Formula  Space group  Functional  Result
YInSe3  P3m1  r²SCAN+rVV10  elastic constant C11 79.2 GPa; elastic constant C12 30.4 GPa; elastic constant C13 20.0 GPa; elastic constant C33 42.3 GPa; elastic constant C44 12.2 GPa; elastic constant C14 5.7 GPa
Zr3AuC2  P63/mmc  r2SCAN  volume scaling exponent of the magnetic moment 4.81; B 168 GPa
orthorhombic Mg₂LaCa₃  #26  r2SCAN  zz component of the La electric-field-gradient tensor in its principal axis system 9.31 ×10²¹ V/m²; η of the EFG at La 0.19; magnitude of C_Q(La) 46.4 MHz; frequency of the uppermost La NQR line 9.90 MHz
rock-salt NdSe  Fm-3m  r²SCAN+rVV10  ⟨V_Bader⟩(Nd) 21.0 Å^3; ⟨V_Bader⟩(Se) 31.5 Å^3